| Compound | Symmetry | Case | measured | Theory | Remark | Result |
|---|---|---|---|---|---|---|
| Cd2Se2TeZn | Imm2 | - | - | PBEsol | - | directionally averaged hole effective mass (harmonic mean) 0.111 m_0 |
| MoB2 | P63/mmc | - | MoB2 (hexagonal, P6/mmm): formation enthalpy = -96.2 kJ/mol (298 K) | r2SCAN | doubtful: it includes the strain energy of another functional's geometry | formation enthalpy -0.44 eV atom⁻¹ |
| BaO6SrZr2 | Pmma | 2 + 2 superlattice | - | PBE | - | me* 0.52 m_0 |
| GaSe | - | 2D sheet | - | LAK | - | CBM depth below vacuum 3.18 eV |
| Co2Ni2Si3Ge | Pm | 1 + 1 superlattice | - | PBEsol | - | theoretical band gap Eg 0.00 eV |
| Si2Sn | I4_1/amd | - | - | GFN1-xTB (tight binding) | - | GH 31.41 GPa; VRH-averaged elastic modulus E 82.94 GPa; C11 123.9 GPa; C12 41.90 GPa; C13 61.82 GPa; C33 113.3 GPa |
| GaInS2 | - | 2D sheet, two layers, turned 180°, S over Ga | - | LDA | doubtful | VBM depth below vacuum 5.79 eV |
| Ta | Im-3m | - | - | PBE+SOC | - | N(E) within ~0.4 eV of EF 1.379 states/eV per atom |
| CoHfNi | Imma | 1 + 1 superlattice | - | r2SCAN | - | theoretical band gap Eg 0.00 eV |
| Li4BaNaSi2 | P21/m | 2 + 2 superlattice | - | PBE | doubtful | N(E) within ~0.4 eV of EF 0.431 states/eV per atom |
| AlGaSb2 | P3m1 | 1 + 1 superlattice | - | PBEsol | - | theoretical band gap Eg 0.15 eV |
| HfN3NbTi | P3m1 | - | - | AM05 | - | mean atomic volume 10.5 A^3/atom |
| fluorite HfO2 | - | - | - | revPBE | - | directionally averaged hole effective mass (harmonic mean) 0.721 m_0 |
| NbSi4Ta | F222 | - | - | PET-OMAD-S (machine-learned potential) | - | GH 120.9 GPa; VRH-averaged elastic modulus E 292.8 GPa; maximum zone-centre phonon frequency ω_max of the modelled cell 408.2 cm⁻¹ |
| TiCrN2 | P4/nmm | 2 + 2 superlattice | - | PBE | not the ground state; doubtful: it includes the strain energy of another functional's geometry | formation enthalpy -1.06 eV atom⁻¹ |
| Fe4CoNiPt2 | Pmmm | 2 + 2 superlattice | - | PBEsol | doubtful | formation enthalpy -0.09 eV atom⁻¹ |